Q: What does HSE06 on r2SCAN geometries give for an In atom (bonded to 6 O at 2.13 to 2.26 Å) in amorphous In-Ga oxide (In:Ga = 3:1) (defect-free, quenched sample 2) (remark: such values missed their lab check, which had only other elements; a learned potential made the glass)?
A: The quadrupole coupling constant C_Q of ¹¹⁵In is -184 MHz.

Task: estimate the HSE06 on r2SCAN geometries result for an In atom (bonded to 5 O at 2.10 to 2.22 Å) in amorphous In-Ga-Zn-O (In:Ga:Zn = 4:1:1) (defect-free quenched configuration #4) (remark: such values missed their lab check, which had only other elements; a learned potential made the glass).
Answer: quadrupole coupling constant C_Q of ¹¹⁵In 348 MHz